Computed values

## ordered ZrS0.5Se1.5 [Pmm2]
rVV10 results
DOS within ~0.4 eV of E_F: 0.419 states/eV per atom

## NiCo [Pmma], at 9 GPa
r2SCAN results
DOS within ~0.4 eV of E_F: 0.763 states/eV per atom
spin polarization around the Fermi energy: -65.96 %
maximum local spin moment: 1.982 Bohr magnetons
measured: NiCo (Fm-3m) at ambient pressure: ordered moment = 1.8 μB (for Co, neutron diffraction)

## Hf3Nb3Ru4Ir2 [P4/mmm], lattice fixed to that of Hf3Zr3Ru4Ir2
HSE06 results
DOS within ~0.4 eV of E_F: 0.833 states/eV per atom

## RhIn2 [I4/mcm]
LDA (VWN)+SOC results
DOS within ~0.4 eV of E_F: 0.516 states/eV per atom

## SrCa5Pt3Li3 [Cm], under 1 GPa
HSE06 results
remark: doubtful: the average over energy may be far from the value at the Fermi level itself, and can even change the other way
DOS within ~0.4 eV of E_F: 0.454 states/eV per atom

## CoNiIn12 [I4/mmm], +0.75% (110) biaxial strain
r2SCAN results
DOS within ~0.4 eV of E_F: 0.537 states/eV per atom
direction-averaged in-plane stress σ_ip (positive for tension): 0.672 GPa

## HfTiV2Ge2 [I4mm]
r2SCAN results
DOS within ~0.4 eV of E_F: 0.561 states/eV per atom

## Pd9Ni2Se [P4/mmm], lattice fixed to that of Pd9Ni2Te
PBEsol results
DOS within ~0.4 eV of E_F: 1.472 states/eV per atom
spin polarization around the Fermi energy: -32.68 %
maximum local spin moment: 0.822 Bohr magnetons